Task: estimate the r2SCAN+rVV10 result for the rhombohedral Ba<sub>2</sub>AuO<sub>2</sub>Br(0001) surface in R-3m, No. 166.
Answer: surface energy 0.57 J/m2

Task: estimate the r2SCAN+rVV10 result for the cubic Sc<sub>3</sub>AlO(110) surface in Pm-3m, No. 221.
Answer: surface energy 1.82 J/m2